DFT (PBEsol) predicts that HfO2 in space group Pca2₁ (No. 29) ((101) film, +1% biaxial strain, homogeneous switching with exchange of the polar and spacer layers) (remark: the same calculation in r2SCAN+rVV10 missed its lab check; real films switch at far lower fields) has an intrinsic E_c from the steepest slope of the path (forward) of 17.1 MV/cm and an intrinsic coercive field from the maximum slope of the switching path, backward of 16.8 MV/cm.

r²SCAN+rVV10 gives polar orthorhombic (Pca21) ZrO2 with uncompensated vacancies on 1.56% of the O sites (stress-free, Zr32O63 cell, uniform polarization reversal with oxygen crossing the cation planes, through Pbcm) (remark: this method missed its lab check; real films switch at far lower fields) an intrinsic E_c from the steepest slope of the path (forward) of 13.1 MV/cm and an intrinsic coercive field from the maximum slope of the switching path, backward of 12.9 MV/cm.